Computed values

[r2SCAN with semicore states] amorphous InGaZnO4, O atom (bonded to 1 In, 1 Ga and 2 Zn at 1.85 to 2.44 Å), defect-free, quenched sample 3 (remark: such values missed their lab check; a learned potential made the glass): oxygen-17 quadrupolar coupling C_Q = 3.49 MHz
[rev-vdW-DF2] CH3N(CH2)CH2CH2N(CH3)CH3(ads) on CoSi2(111) with Si termination (remark: this method missed its lab check): E_form (ref. CH4(g), NH3(g), H2(g)) = 4.72 eV
[r2SCAN-D4//ωB97X-D3(BJ)] gas-phase dissociative ionization e⁻ + Te(OMe) → Te⁺ + OCH3 + 2 e⁻ (remark: not checked against measurements): thermochemical onset at 0 K = 11.04 eV
[HSE06+D3(BJ)//r2SCAN+rVV10] a 2-atom Rh cluster on α-cristobalite SiO2(101) with 4.9 single silanols per nm², lowest form found, unreacted with the surface (remark: the same calculation in r2SCAN+rVV10 missed its lab check; rests on an intact structure that is metastable against reacting with the surface): per-atom atomisation energy of the adsorbed cluster into gas-phase atoms, leaving the clean slab = 1.50 eV